First-principles data

fluorinated β-phase Ga<sub>2</sub>O<sub>3</sub>(010) with 11.6 F per square nanometre, reaction Ga(acnac)2* + F* → Ga vacancy + GaF(acnac)2(g) (acnac = 4-iminopent-2-en-2-olate) at a top Ga atom (originally bonded to 3 F and 2 O), surface unit cell of 1.37 nm² by rev-vdW-DF2//r2SCAN+rVV10 (remark: not checked against measurements; a state may be metastable; the surface is metastable, as it has a lower form) => energy to desorb the etch product 4.39 eV
α-AlF<sub>3</sub>(01-12) (CN = 5 site), reaction Al(SCH3)* + 2 F* → Al vacancy + AlF2(SCH3)(g) at a top Al atom (originally bonded to 5 F), surface unit cell of 1.92 nm² by ωB97M-V//r2SCAN+rVV10 (remark: not checked against measurements) => energy to desorb the etch product 5.49 eV